- Zn-doped anatase TiO₂ with 1 Zn substituting for Ti and 1 oxygen vacancy per 16 formula units, lowest arrangement found, stress-free, space group Pm: HSE06 on r2SCAN+rVV10 geometries (remark: not checked against measurements) theoretical band gap 3.73 eV
- (Al, P) co-doped monoclinic Hf₀.₅Zr₀.₅O₂ (P21/c) with 9.38% Al and 9.38% P on the cation sites, stress-free, one quasi-random Hf13Zr13Al3P3O64 cell: HSE06 (remark: not checked against measurements) theoretical band gap (counting any defect levels) 5.19 eV